Crystal  Symmetry  Case  Functional  Remark  Pair binding energy (negative = bound) [eV]
Ir2W2PO9  P1  close pair  optB88-vdW  doubtful: it includes the strain energy of another functional's geometry  -0.645
Zr2Rh25  R-3m  far pair  LDA  doubtful: it includes the strain energy of another functional's geometry  0.096
Ga21In3Te10Br2S12  P31m, No. 157  intermediate pair  HSE06+D3(BJ)  doubtful: it includes the strain energy of another functional's geometry  0.173
LaW8C9  Cc  middle pair  HISS  doubtful: it includes the strain energy of another functional's geometry  -1.383